Simulation summary

crystal  space group  system  method  remark  result
ordered YbNi2As0.5P1.5  Amm2  -  DFT-PBEsol  doubtful: it relaxed to a cell whose proportions differ from the given one's by over 8%  bulk modulus B 139 GPa
Ag5Al  P-62m  (10-10) surface, 8.6 Å film  DFT-PBEsol  doubtful  electronic density of states near the Fermi level (within about 0.2 eV) 0.379 states/eV per atom
La3InO3  C2/m  -  vdW-DF  doubtful  electronic density of states near the Fermi level (within about 0.4 eV) 0.305 states/eV per atom
orthorhombic CaGeO3 perovskite (100)  -  10.6 Å film  MACE-MPA-0 (machine-learned potential)  -  E_surf 1.04 J m⁻²
IrRhZnSi  F-43m  (110) surface, 4.2 Å film  DFT-PBEsol  -  workfunction 5.02 eV
Ba6Sr2Pd  Fm-3m  -  SevenNet-l3i5 (machine-learned potential)  -  atomic volume 60.1 Å³ per atom
ZrNi4Cu  F-43m  neutral Zr-on-Cu antisite, 24-atom cell  r2SCAN+rVV10  -  electronic density of states near the Fermi level (within about 0.4 eV) 0.635 states/eV per atom
Y2GaSnGe  P21/m  neutral Ga vacancy, 30-atom cell  SOGGA  -  electronic density of states near the Fermi level (within about 0.4 eV) 0.545 states/eV per atom